VCa2O4Cl (Pbcm, No. 57), Cl_O, Wyck. 8e, frac. coords [0.46, 0.23, 0.62] by r²SCAN with HSE06 band edges -> emission FWHM at 300 K for hole capture in charge state 0 0.69 eV